DFT results

1. cubic cobalt monogermanide: r2SCAN shear modulus 86 GPa, Young's modulus 221 GPa
2. Li₆AsF₃ in Cmcm: r2SCAN formation energy -2.17 eV per atom